First-principles data

## LaLuSi2B2O10 (#7)
HSE06 results
magnetic moment per atom: 0.00 Bohr magnetons per atom

## Bi2Si4O11 (P42/m)
r2SCAN results
magnetic moment per atom: 0.00 Bohr magnetons per atom